{"compound": "AsClF2", "space_group": "Ama2, No. 40", "method": "r2SCAN+rVV10 shifted to the HSE06 gap", "refractive index at 589 nm (along a)": 1.63, "refractive index at 589 nm (along b)": 1.90, "refractive index at 589 nm (along c)": 1.63}
{"compound": "C15H9Br2NO3", "space_group": "P-1", "method": "DFT-r2SCAN", "r2SCAN gap without the coupling [eV]": 1.75}
{"compound": "C7H8BrNO", "space_group": "P-1, No. 2", "method": "r2SCAN + spin-orbit coupling", "valence spin splitting [meV]": 0.00, "valence spin splitting coefficient α [eV Å]": 0.00, "conduction spin splitting [meV]": 0.00, "conduction spin splitting coefficient α [eV Å]": 0.00}
{"compound": "C4H6Cl2N2OV", "space_group": "P-1, No. 2", "method": "r2SCAN+rVV10", "electron mass (along a) [m_e]": 8.1}
{"compound": "Ca13Nb3Si8O36", "space_group": "P1, No. 1", "method": "DFT-r2SCAN", "energy above hull [meV/atom]": 12, "cohesive energy [eV/atom]": 6.35, "density [g/cm³]": 3.41}
{"compound": "Na8HfSb4", "space_group": "Fd-3m", "method": "r2SCAN + spin-orbit coupling", "valence split off energy [eV]": 0.28, "valence spin splitting [meV]": 0.00, "valence spin splitting coefficient α [eV Å]": 0.00, "conduction spin splitting [meV]": 0.00, "conduction spin splitting coefficient α [eV Å]": 0.00}
{"compound": "PtInGe", "space_group": "P4/nmm, No. 129", "method": "DFT-r2SCAN", "colour CIELAB (L*)": 82, "colour CIELAB (a*)": 3, "colour CIELAB (b*)": 8, "colour CIELAB (C*)": 9}
{"compound": "SrCa2Pt2", "space_group": "P4/mbm", "method": "DFT-r2SCAN", "resistivity times mean free path along worst axis [×10⁻¹⁶ Ω m²]": 61.4}
{"compound": "Sr2Sb3", "space_group": "P21/c", "system": "121Sb Mössbauer spectrum", "method": "r2SCAN+rVV10", "mean isomer shift against InSb [mm/s]": -0.66}
{"compound": "Rb2AsP2", "space_group": "Fmmm, No. 69", "method": "r2SCAN+rVV10 shifted to the HSE06 gap", "theoretical onset above band gap [eV]": 0.33, "onset of direct absorption at 10 per μm [eV]": 1.75, "direct absorption at 589 nm [per μm]": 20, "efficiency of an ideal solar cell 0.5 μm thick by direct absorption [%]": 23.7}
{"compound": "V3O4F2", "space_group": "P2_1, No. 4", "method": "r2SCAN+U shifted to the HSE06 gap", "refractive index at 589 nm (at 22° from c)": 2.54, "refractive index at 589 nm (along b)": 2.86, "refractive index at 589 nm (at 25° from a)": 3.23}
{"compound": "MgNi2H3", "space_group": "Cmce", "method": "DFT-r2SCAN", "states at the Fermi level [per eV per atom]": 0.19}
{"compound": "C6H9ClN2O2", "space_group": "C2/c", "method": "r2SCAN+rVV10", "mean Bader basin volume (C) [Å³]": 7.8, "mean Bader basin volume (H) [Å³]": 4.6, "mean Bader basin volume (O) [Å³]": 14.1, "mean Bader basin volume (N) [Å³]": 13.1, "mean Bader basin volume (Cl) [Å³]": 33.0}
{"compound": "Pd2CuAg6", "space_group": "C2/m", "method": "DFT-r2SCAN", "remark": "metallic, and in good metals electrons carry most of the heat", "bulk over shear modulus": 3.55, "longitudinal sound speed [km/s]": 4.00, "transverse sound speed [km/s]": 1.81, "mean sound speed [km/s]": 2.04, "Debye temperature [K]": 241, "minimum lattice thermal conductivity [W/(m K)]": 0.67}
{"compound": "Na2CdGe2Se6", "space_group": "Cc, No. 9", "method": "DFT-HSE06", "theoretical least direct gap [eV]": 2.45, "theoretical band gap with spin-orbit coupling [eV]": 2.39}
{"compound": "In8GaBi2", "space_group": "Immm, No. 71", "method": "DFT-r2SCAN", "interband ε2 (3 eV)": 8.5, "interband ε2 (5 eV)": 2.2}
{"compound": "ScSn2", "space_group": "I4_1/amd, No. 141", "method": "DFT-r2SCAN", "volume [Å³ per atom]": 23.5}
{"compound": "CsLiPu2Se4", "space_group": "Cmcm, No. 63", "method": "r2SCAN+rVV10", "electron effective mass [electron masses]": 13.00}
{"compound": "C12H8MnN2Se3Sn", "space_group": "P-1, No. 2", "method": "r2SCAN+rVV10", "bulk over shear modulus": 2.36, "longitudinal sound speed [km/s]": 2.70, "transverse sound speed [km/s]": 1.40, "mean sound speed [km/s]": 1.57, "Debye temperature [K]": 194, "minimum lattice thermal conductivity [W/(m K)]": 0.53}
{"compound": "ZnMnInS4", "space_group": "Imma, No. 74", "method": "DFT-r2SCAN", "volume [Å³ per atom]": 20.0}
{"compound": "Li4TeO5", "space_group": "P-1, No. 2", "method": "GW (G0W0 from r2SCAN)", "theoretical band gap [eV]": 6.12}
{"compound": "MnOF", "space_group": "P4_12_12, No. 92", "method": "r2SCAN+U", "electron mass (in the ab plane) [m_e]": 1.4, "electron mass (along c) [m_e]": 1.4}
{"compound": "Sr6N3ClF2", "space_group": "P-3m1", "method": "r2SCAN shifted to the HSE06 gap", "refractive index at long wavelengths": 2.06, "electronic permittivity": 4.26, "refractive index at 589 nm": 2.19, "birefringence at long wavelengths": 0.015, "birefringence at 589 nm": 0.002, "Abbe number": 8.2}
{"compound": "vysotskite (palladium sulfide)", "method": "DFT-r2SCAN", "electrons per atom (filled shells, Pd 4d)": 8.9, "band centre from the valence band top (filled shells, Pd 4d) [eV]": -2.45, "electrons per atom (filled shells, S 3p)": 4.4, "band centre from the valence band top (filled shells, S 3p) [eV]": -3.65}
{"compound": "Sc3MgN", "space_group": "Pm, No. 6", "method": "DFT-r2SCAN", "plasma frequency [eV]": 2.12, "rms Fermi velocity [×10⁵ m/s]": 2.30, "resistivity times mean free path [×10⁻¹⁶ Ω m²]": 26.7, "lowest plasma frequency [eV]": 1.40, "highest plasma frequency [eV]": 2.57, "resistivity times mean free path along best axis [×10⁻¹⁶ Ω m²]": 19.4}
{"compound": "C13H8N4S4", "space_group": "C2/c, No. 15", "method": "r2SCAN+rVV10", "electron density of states mass [m_e]": 2.5, "effective density of conduction states at 300 K [per cm³]": 1e+20, "distance to the next conduction band [eV]": 0.00, "hole mass [m_e]": 7.1, "hole density of states mass [m_e]": 7.3, "effective density of valence states at 300 K [per cm³]": 4.9e+20}
{"compound": "CoAg3Zn4", "space_group": "P4/mmm, No. 123", "method": "DFT-r2SCAN", "mean Bader charge (Co) [e]": -0.11, "mean Bader charge (Ag) [e]": -0.27, "mean Bader charge (Zn) [e]": 0.23}
{"compound": "RaPb3Se4", "space_group": "Cmmm, No. 65", "method": "r2SCAN+rVV10 shifted to the HSE06 gap", "theoretical onset above band gap [eV]": 0.22, "onset of direct absorption at 10 per μm [eV]": 2.14, "direct absorption at 589 nm [per μm]": 8.8, "efficiency of an ideal solar cell 0.5 μm thick by direct absorption [%]": 27.2}
{"compound": "Sr3Sm2PuN6", "space_group": "C2/m, No. 12", "method": "r2SCAN shifted to the HSE06 gap", "remark": "4f levels left out", "theoretical onset above band gap [eV]": 0.32, "onset of direct absorption at 10 per μm [eV]": 1.77, "direct absorption at 589 nm [per μm]": 5.5, "efficiency of an ideal solar cell 0.5 μm thick by direct absorption [%]": 22.4}
{"compound": "Er3Ru4Si12", "space_group": "Cmce, No. 64", "method": "DFT-r2SCAN", "mean Bader basin volume (Er) [Å³]": 14.7, "mean Bader basin volume (Ru) [Å³]": 18.9, "mean Bader basin volume (Si) [Å³]": 15.0}
{"compound": "Pa(SO4)3", "space_group": "P63/m", "method": "DFT-HSE06", "sizes of the largest moments within atomic spheres (O) [μB]": 0.12}
{"compound": "Ho2CdGe2", "space_group": "P4/mbm, No. 127", "method": "DFT-r2SCAN", "elastic constant (C11) [GPa]": 126, "elastic constant (C12) [GPa]": 58.7, "elastic constant (C13) [GPa]": 61.0, "elastic constant (C33) [GPa]": 142, "elastic constant (C44) [GPa]": 77.6, "elastic constant (C66) [GPa]": 62.0}